Simulation summary

Formula & Space group & Case & Functional & Largest atomic spin magnetic moment [Bohr magnetons] \\
\hline
(001) FNdS surface & P4/nmm & 6.8 Å film & r²SCAN & 2.990 \\
ClNiO$_{3}$Sr$_{2}$ & - & slab model of the (100) surface, about 8 Å thick, with V for the outermost Ni & optPBE-vdW & 1.442 \\